Computed values

manganous sulfite (MnSO3) (R-3, no. 148) was studied in r²SCAN+U, where its root-mean-square displacement of Mn along one axis at 0 K equals 0.047 Å, its root-mean-square displacement of S along one axis at 0 K equals 0.045 Å and its root-mean-square displacement of O along one axis at 0 K equals 0.062 Å. Ba2PtTiO6 (Fm-3m, no. 225) was studied in r2SCAN meta-GGA, where its root-mean-square displacement of Ba along one axis at 0 K equals 0.033 Å, its root-mean-square displacement of Pt along one axis at 0 K equals 0.024 Å, its root-mean-square displacement of Ti along one axis at 0 K equals 0.039 Å and its root-mean-square displacement of O along one axis at 0 K equals 0.056 Å. Within r2SCAN meta-GGA, Sr4N2Se (Cmcm) is found to have a root-mean-square displacement of Sr along one axis at 0 K of 0.044 Å, a root-mean-square displacement of N along one axis at 0 K of 0.070 Å and a root-mean-square displacement of Se along one axis at 0 K of 0.046 Å. Within r²SCAN+rVV10, V2Te9 (C2/c) is found to have a root-mean-square displacement of V along one axis at 0 K of 0.044 Å and a root-mean-square displacement of Te along one axis at 0 K of 0.044 Å. Within r²SCAN+rVV10, CdAlSbTe (R3m, no. 160) is found to have a root-mean-square displacement of Cd along one axis at 0 K of 0.048 Å, a root-mean-square displacement of Al along one axis at 0 K of 0.055 Å, a root-mean-square displacement of Sb along one axis at 0 K of 0.040 Å and a root-mean-square displacement of Te along one axis at 0 K of 0.042 Å. Within r²SCAN+rVV10, Be2(AsO4)(OH)·2H2O (P2_1/c, no. 14) is found to have a root-mean-square displacement of Be along one axis at 0 K of 0.063 Å, a root-mean-square displacement of H along one axis at 0 K of 0.136 Å, a root-mean-square displacement of As along one axis at 0 K of 0.038 Å and a root-mean-square displacement of O along one axis at 0 K of 0.065 Å. Within r2SCAN meta-GGA, LaCoSi3 (I4mm) is found to have a root-mean-square displacement of La along one axis at 0 K of 0.033 Å, a root-mean-square displacement of Co along one axis at 0 K of 0.038 Å and a root-mean-square displacement of Si along one axis at 0 K of 0.051 Å. weberite-type calcium pyroantimonate was studied in r2SCAN meta-GGA, where its root-mean-square displacement of Ca along one axis at 0 K equals 0.052 Å, its root-mean-square displacement of Sb along one axis at 0 K equals 0.028 Å and its root-mean-square displacement of O along one axis at 0 K equals 0.056 Å.